{"compound": "ferroelectric o-phase (Pca21) Hf0.5Zr0.5O2 (111) layer between two grounded Ru (0001) contacts", "system": "6 cation planes thick, ordered alloy, hcp Ru strained to fit the film, single domain, polarization counted from cubic fluorite, with Ga in place of all the outermost cations and 1/2 O removed for each outermost cation at its top interface, polarized toward the top interface, at the interface that the polarization points toward", "method": "r2SCAN+rVV10", "remark": "not checked against measurements; an interface reacted", "areal density of contacts from the film's O to the electrode's Ru [per nm²]": 8.8, "shortest length of contacts from the film's O to the electrode's Ru [Å]": 1.99, "mean length of contacts from the film's O to the electrode's Ru [Å]": 2.06, "areal density of contacts from the film's Ga to the electrode's Ru [per nm²]": 24.3, "shortest length of contacts from the film's Ga to the electrode's Ru [Å]": 2.57, "mean length of contacts from the film's Ga to the electrode's Ru [Å]": 2.83}